We ran DFT-HSE06 on LuCu2 (Imma) (remark: not checked against measurements) and found that its Sharvin conductance per unit area through the (001) plane is 0.550 ×10¹⁵ S/m², its Sharvin conductance per unit area through the (100) plane is 0.795 ×10¹⁵ S/m², its Sharvin conductance per unit area through the (010) plane is 0.548 ×10¹⁵ S/m², its Sharvin conductance per unit area through the (110) plane is 0.780 ×10¹⁵ S/m², its Sharvin conductance per unit area through the (101) plane is 0.739 ×10¹⁵ S/m² and its Sharvin conductance per unit area through the (011) plane is 0.554 ×10¹⁵ S/m².